DFT results

* PtPdZn2 (space group Pmmm), +1% biaxial strain in the (001) plane: PET-OMAD-S (machine-learned potential) energy relative to the unstrained cell 2.311 meV/atom, mean in-plane stress, positive in tension 2.662 GPa
* CoAl (space group Pm-3m), on the lattice of RuAl: MACE-MPA-0 (machine-learned potential) shear modulus (Hill average) 64.39 GPa, Young's modulus (Hill average) 148.4 GPa, elastic constant C11 136.0 GPa, elastic constant C12 38.81 GPa, elastic constant C44 77.74 GPa, Poisson's ratio (Hill average) 0.153 [experimental value: unstrained CoAl (Pm-3m): Young's modulus = 300 GPa]
* HfTaReZn intermetallic (space group F-43m): MACE-MPA-0 (machine-learned potential) bulk modulus 173 GPa
* MgZnSeTe (space group R3m): PET-OMat-S (machine-learned potential) lowest optical phonon at the zone centre (negative if imaginary) 47.33 cm⁻¹